Computed values

With DD-PBE0 on HSE06 geometries, we obtain for C on Si's site next to interstitial Li in alpha-quartz SiO2 (P3221) (charge 0, spin 1/2, about C1 symmetry, nucleus: O with 1 C at 1.40 Å, 1 Si at 1.66 Å and 1 Li at 1.98 Å, 1.4 Å from the atom with the most spin) an isotropic part of the ¹⁷O hyperfine tensor of -20.6 MHz, an anisotropic ¹⁷O hyperfine coupling constant b (A∥ = a + 2b) of -13.7 MHz, a nuclear quadrupole coupling constant of ¹⁷O of -9.20 MHz and an atomic spin population (Voronoi partitioning) of 0.067 electrons.

Calculations on a Ga atom (bonded to 4 O; to 5 O without the defect; 2.87 Å from the defect) at interstitial H (charge -1; as a hydroxyl; nearest metals Ga at 2.3 Å, Ga at 2.5 Å, Ga at 2.6 Å, Ga at 2.7 Å and Ga at 2.9 Å) in a-InGaO (In:Ga = 1:5) with DFT (r2SCAN) (remark: not checked against measurements; a learned potential made the glass; metals trap two of the electrons, and in HSE06 such forms are almost never as stable as charge +1; includes a lasting rearrangement of the glass; without the cell's charged background, about 0.2 eV higher per unit of positive charge; with the core hole its sign may differ) yield an initial-state chemical shift of the Ga 1s binding energy from its mean in the defect-free film of 0.03 eV and an initial-state chemical shift of the Ga 1s XPS binding energy from the same atom's defect-free value of -0.16 eV.

With r2SCAN+rVV10, we obtain for a surface O atom (bonded to Si, and to W of the adsorbate; accepting 2 H bonds from N; 0.1 Å below the adsorbate-free surface's top heavy atom) beside intact adsorbed WF6 on β-Si3N4 (0001) with surface densities of 6.0 nm⁻² for OH and 6.0 nm⁻² for NH (coverage 0.67 per nm²) (remark: the surface is metastable, as it has a lower form; a bond of the surface opens) a bond length d(O-Si) of 1.63 Å, a r(O_surf–W_ads) of 1.96 Å and a minimum H-to-acceptor distance in H-bonds accepted from nitrogen donors of 1.83 Å.

Calculations on the reaction CH3C(CH)(O)O* → CH3C(C)(O)O* + H* on Ir(100) with RPBE//rev-vdW-DF2 yield an activation energy (E_a) relative to the adsorbed reactant state of 0.71 eV.

With r2SCAN ΔSCF on r2SCAN+rVV10 geometries, we obtain for a Si atom (in C4H12NSi; bonded to N and 2 C, and to O of the surface) of reacted SiMe2(NMe2)2 (split into C4H12NSi (on Ga and O) and C2H6N (on Ga)) on bare β-Ga2O3(010) (coverage 0.73 per nm²) (remark: its lab check passed, but had no case like this; the surface is metastable, as it has a lower form; other products may be lower) a binding energy E_b of the silicon 2p3/2 level with respect to the vacuum level of the surface without adsorbates (calibrated to one measured line) of 107.68 eV.

Calculations on an O atom (bonded to 1 In and 3 Zn at 1.97 to 2.14 Å) in amorphous In-Ga-Zn oxide (In:Ga:Zn = 1:1:4) (defect-free, quenched sample 6) with LAK on r2SCAN geometries (remark: such values missed their lab check; a learned potential made the glass) yield a ¹⁷O quadrupole coupling C_Q (eQV_zz/h) of -2.06 MHz.

Calculations on the H(i)–V(O) complex in hexagonal germanium dioxide (charge -1, C2 symmetry, local vibrational mode: the highest of 4, mainly a stretch of O-H) with PBEsol at r2SCAN's lattice (remark: the structure may be metastable in r2SCAN) yield a harmonic wavenumber ν̃ of 3518 1/cm.

Calculations on CH3C(CH2)CH3* dissociation to CH3C(CH)CH3* + H* on the RuAl(110) surface exposing both Al and Ru with harmonic transition-state theory on RPBE//rev-vdW-DF2 yield a log10 k_fwd (s⁻¹) at 200 °C of 10.5, a log10 k_fwd (s⁻¹) at 300 °C of 11.0, a log10 k_fwd (s⁻¹) at 400 °C of 11.3, a log10 of the site-normalized backward rate constant in s⁻¹ at unit coverages, 300 °C of 9.3 and a log10 of the reactive sticking coefficient at 300 °C of -5.1.

Calculations on an O atom (bonded to 1 Ga and 3 Zn; 2.82 Å from the defect) (the higher in coupling of 2 such) at an O vacancy (charge 0; the missing O was bonded to 4 Zn; nearest metals Zn at 1.5 Å, Zn at 1.6 Å, Zn at 1.9 Å, Zn at 2.2 Å and Zn at 3.1 Å) in amorphous Ga-Zn oxide (Ga:Zn = 1:2) with HSE06 on r2SCAN geometries (remark: such values missed their lab check; a learned potential made the glass) yield a ¹⁷O quadrupole coupling C_Q (eQV_zz/h) of 2.34 MHz.

Calculations on O3 on the P-dimer-terminated InP(100)-(2×2) surface with one H on each dimer (coverage 0.72 per nm², reacted: split into O (on In and P) and 2 × O (on P), 2 O-O bonds opened) with HSE06-D3//r2SCAN+rVV10 (remark: not checked against measurements; other products may be lower) yield an energy of reactive adsorption from the gas phase, negative for exothermic adsorption of -9.87 eV.

Calculations on a C atom (bonded to 2 H and 2 C; one of 2 alike) of intact adsorbed BuPO3H2 on Ru(0001) slab with an ordered (2×2) overlayer of O adatoms in threefold hcp positions (¼ monolayer) (coverage 0.57 per nm²) with r2SCAN ΔSCF on r2SCAN+rVV10 geometries (remark: its lab check passed, but had no case like this) yield an E_B(C 1s) (E_F = 0, calibrated to one experimental line) of 284.38 eV.

With r2SCAN on r2SCAN+rVV10 geometries, we obtain for the reaction Si-C + CH3OH → Si-OCH3 + H-C of one molecule with one Si-C bond in amorphous SiBCN with 8% H (modelled as Si28B24N54C8H10) (at one 1.93 Å bond picked for a low transition state, with the attacked Si bonded to 3 N and 1 C, and the leaving C to 2 B and 2 Si at angles of 95°, 112° and 129° to the bond) (remark: the same calculation in r2SCAN+rVV10 missed its lab check on reaction energies; the glass is a bond-switching model; other bonds change too; this glass's gap and easiest reactions may be those of defects) a reaction energy ΔE referenced to the isolated molecule and the bare glass, negative if favorable of -0.03 eV.

Calculations on polar orthorhombic (Pca21) Hf0.5Zr0.5O2 with Ca on 3.12% of the cation sites and W on 3.12% of the cation sites (stress-free, one quasi-random Hf15Zr15CaWO64 cell) with DFT-PBEsol (remark: not checked against measurements) yield a B_H of 201 GPa and a Hill-averaged shear modulus of 103 GPa.

Calculations on Si on C's site near the interface of SiO2 on the polar faces of 4H-SiC (model 3) (0.5 Å into the 4H-SiC from interface 2, the C face, (000-1), of 4H-SiC against SiO2, at a site bonded to 4 Si) with hybrid DFT (HSE06) (remark: one site in one model; this method missed its lab check) yield an A_iso(29Si) of the atom with the highest spin population, q = +1 of -6.5 MHz.

Calculations on the reaction O(surface) + 1/2 S2(g) → S(surface) + 1/2 O2(g) on initially bare α-MoO3(010), after replacing 0.8 O per nm² by S (1.29 nm² cell) with HSE06//r2SCAN+rVV10 (remark: not checked against measurements; the slab may be too thin) yield a mean energy of reaction for building up this coverage from zero of 1.62 eV.

With DD-r2SCAN, we obtain for a V(B) center in c-boron nitride (net spin 1 μB at charge -2 and 0 μB at charge -3) (remark: such values missed their lab check) a free-to-bound emission linewidth at 0 K (electron capture in charge state -2) of 0.69 eV and an emission FWHM at 0 K for hole capture in charge state -3 of 0.62 eV.

Calculations on an isolated Mn adatom on monolayer WSe2 under 3% biaxial tensile strain with r2SCAN+rVV10 (remark: this method missed its lab check on barriers; may depend on the cell and k-mesh) yield an E_d (hopping, easiest direction) of 0.311 eV.

With DD-r2SCAN, we obtain for interstitial Pt in zinc-blende GaAs (F-43m) (net spin 1 μB at charge +1 and 0 μB at charge 0) (remark: such values missed their lab check) an effective mode energy in charge state +1, one-dimensional +1/0 configuration coordinate of 9 meV, a ΔE_rel at q = 0, initial geometry q = +1 of 0.25 eV, a Huang–Rhys factor on the q = 0 potential energy surface, starting from the q = +1 structure of 24, an effective mode energy in charge state 0, one-dimensional +1/0 configuration coordinate of 10 meV and a free-to-bound emission linewidth at 0 K (electron capture in charge state +1) of 0.11 eV.

With RPBE//rev-vdW-DF2, we obtain for the reaction Ni(CH2CHCH2)(Cp)* → Ni(CH2CHCH)(Cp)* + H* on Ni-terminated δ-Ni2Si(100) (axes b < a < c) precovered with 7.6 H per nm² (1.05 nm² cell) (remark: the barrier may be too high, as the path starts above the reactants' lowest state; the layer rearranges into a higher form than its reference, and a lower one may exist) a saddle-point energy with respect to the gaseous reactant of 1.37 eV.

Calculations on an O atom (bonded to 2 In and 1 Ga; 2.82 Å from the defect) at interstitial H (charge -1; as a hydroxyl; nearest metals Ga at 2.4 Å, In at 2.7 Å, In at 2.7 Å, In at 2.9 Å and In at 3.1 Å) in amorphous In-Ga-Zn-O (In:Ga:Zn = 4:1:1) with DFT (r2SCAN) (remark: not checked against measurements; a learned potential made the glass; metals trap two of the electrons, and in HSE06 such forms are almost never as stable as charge +1; includes a lasting rearrangement of the glass; without the cell's charged background, about 0.2 eV higher per unit of positive charge; with the core hole its sign may differ) yield an initial-state chemical shift of the O 1s binding energy from its mean in the defect-free film of 0.65 eV and an initial-state chemical shift of the O 1s XPS binding energy from the same atom's defect-free value of 0.30 eV.

Calculations on an In atom (bonded to 6 O; 2.71 Å from the defect) at interstitial H (charge +1; as a hydroxyl; nearest metals In at 2.6 Å, In at 2.7 Å, In at 2.7 Å, Ga at 2.8 Å and In at 3.0 Å) in amorphous In-Ga-Zn-O (In:Ga:Zn = 3:2:1) with LAK on r2SCAN geometries (remark: such values missed their lab check, which had only other elements; a learned potential made the glass; the sign means little, as η is near 1) yield a QCC C_Q for In-115 of -205 MHz.

Calculations on an O atom (neighbours Ga at 1.83 Å (which has 4 O), Ga at 1.86 Å (4 O), Zn at 1.91 Å (4 O)) in a-GaZnO (Ga:Zn = 1:1) (defect-free, quenched sample 7, 1 eV broadening, energy scale calibrated to ZnO's measured peak) with r2SCAN with a full core hole (remark: such values missed their lab check; a learned potential made the glass) yield an O K-edge absorption onset at a cross section of 0.25 Mb of 532.93 eV, an O K-edge XAS intensity-weighted average energy (IWAE, 528–548 eV) of 538.90 eV, a photon energy of the 1st of 2 absorption maxima at the oxygen K edge of 535.0 eV and an O K-edge absorption peak energy (2nd of 2 peaks) of 546.4 eV.

With binary-encounter-Bethe (BEB) theory on G0W0 levels//ωB97X-D3(BJ), we obtain for gaseous RuCp(allyl)(CO) (name: (allyl)(carbonyl)(cyclopentadienyl)ruthenium) (remark: not checked against measurements) a ⟨σ_ion v⟩ for Maxwellian electrons at kT_e = 2 eV of 1.5e-15 m³/s, a ⟨σ_ion v⟩ for Maxwellian electrons at kT_e = 3 eV of 9.3e-15 m³/s, a ⟨σ_ion v⟩ for Maxwellian electrons at kT_e = 5 eV of 4.9e-14 m³/s and a ⟨σ_ion v⟩ for Maxwellian electrons at kT_e = 10 eV of 2.3e-13 m³/s.

With binary-encounter-Bethe (BEB) theory on G0W0 levels//ωB97X-D3(BJ), we obtain for gaseous LaCl3(OH2) (name: aquatrichlorolanthanum) (remark: not checked against measurements) a total electron-impact ionization cross section at 100 eV of 17.7 Å², a total electron-impact ionization cross section at 200 eV of 13.7 Å², a total electron-impact ionization cross section at 500 eV of 7.84 Å² and a total electron-impact ionization cross section at 1000 eV of 4.71 Å².

With non-spin-polarized r2SCAN+rVV10//rev-vdW-DF2 in VASP, we obtain for splitting of SiF3N(CH3)2* into SiF2N(CH3)2* and F* on the ZrSi2(021) facet (remark: the same calculation in rev-vdW-DF2 missed its lab check; these minima needn't be the lowest) a forward reaction barrier relative to the local minimum directly before the TS of 0.398 eV and a reverse activation energy relative to the adjacent product-side local minimum of 0.290 eV.

With HSE06 on r2SCAN geometries, we obtain for a Ga atom (with a share of the trapped electrons; neighbours O at 1.92, 1.93 and 1.96 Å; nearest metal Ga at 2.39 Å; 3.39 Å from the defect) at interstitial H (charge -1; as a hydroxyl; nearest metals Ga at 2.5 Å, Ga at 2.5 Å, Ga at 2.5 Å, Zn at 2.6 Å and Ga at 3.2 Å) in a-GaZnO (Ga:Zn = 5:1) (remark: such values missed their lab check; a learned potential made the glass; metals trap two of the electrons) a ⁷¹Ga NMR quadrupolar coupling parameter C_Q of -31.9 MHz and an electric field gradient asymmetry parameter of 0.17.

Calculations on one In adatom on a Si(111) surface whose top Si atoms each carry one CH3 (unreacted with the surface) with DFT-PBEsol (remark: the same calculation in r2SCAN+rVV10 missed its lab check) yield a binding energy relative to the free atom (positive = bound) of 0.22 eV.

With r2SCAN+rVV10, we obtain for a single Ni adatom at a close-packed step on the Pt(100) surface an E_step − E_terrace (adatom at the lower step edge) of -0.219 eV.

With ωB97M-V/C-PCM//B3LYP-D4, we obtain for Si-O bond breaking by H2O in the water-solvated Si(OSiH3)(OH)2-OH cluster model of SiO2 (3 further explicit waters, in pure water, an alternative to the lowest path found, associative path) (remark: this method missed its lab check) an effective activation Gibbs energy at 25 °C (maximum rise above the lowest preceding minimum, reactants included) of 92.1 kJ mol⁻¹.

With rev-vdW-DF2, we obtain for the reaction MoHCp(CO)3* → MoCp(CO)3* + H* on Mo(110) precovered with 9.1 CO per nm² (1.75 nm² cell) a length of the breaking Mo-H bond in the transition state of 2.35 Å, an absolute value of the transition-state imaginary frequency, frozen slab of 484 1/cm, a q_Bader(ads) at the TS of -2.28 e and a zero-point energy correction to the forward activation energy of -0.04 eV.

With optB86b-vdW on r2SCAN geometries, we obtain for a Ni(Hf) center in hafnium carbide (Fm-3m) (rich limits set by the pure elements or spontaneous vacancies, ignoring other compounds) (remark: not checked against measurements) a Ni impurity formation energy in the Hf-rich limit, referenced to bulk Ni of 5.21 eV and a Ni impurity formation energy in the C-rich limit, referenced to bulk Ni of 3.79 eV.

Calculations on the Ti(Hf)–S(O) complex in monoclinic hafnium oxide (charge -2, spin 1, on the O site with 3 Hf at a mean 2.08 Å, about C1 symmetry, nucleus: Hf with 6 O at 2.02 to 2.29 Å and 1 S at 2.51 Å, 3.46 Å from the atom with the most spin) with PBEsol on HSE06 geometries (remark: hardly checked against measurements for such a metal; the isotropic part lacks core polarization) yield an isotropic hyperfine coupling constant of ¹⁷⁷Hf of 12.1 MHz and a dipolar ¹⁷⁷Hf hyperfine coupling constant T (A∥ = a_iso + 2T) of 0.33 MHz.